Simulation summary

DFT-LDA run on HfTaC2 [P-3m1, No. 164] (remark: doubtful: it includes the strain energy of another functional's geometry) finished: formation energy = -0.43 eV per atom
PET-OMAD-S (machine-learned potential) run on TiWAlC [P-6m2] finished: formation energy = -0.49 eV per atom